Calculated properties

| Crystal | Symmetry | System | Functional | Remark | Result |
|---|---|---|---|---|---|
| SrZrSe2 | No. 123 | wavelength: 633, thickness: 10 | PBEsol | - | reflectivity difference ΔR between polarisations at λ = 633 nm 41 points; volume-normalized absorption cross-section of a small spherical particle in water, averaged over λ = 400–700 nm 18.6 μm² per μm³; volume-normalized absorption cross-section of a small spherical particle in water, averaged over λ = 700–1350 nm 21.2 μm² per μm³; mean imaginary relative permittivity ε″ due to interband transitions in the 800–2500 nm range 5.7 |
| Li2HfSe3 | C2/m | - | r2SCAN | without LO-TO splitting | maximum zone-center phonon frequency (no LO-TO splitting) 290 1/cm |